compound; space group; case; theory; vacuum work function [eV]
Ag5Se; P-62m; (10-10) surface, 4.4 Å film; HSE06; 4.1
Fe3PdNi6; P21/m; (010) surface, 8.1 Å film; r2SCAN; 4.9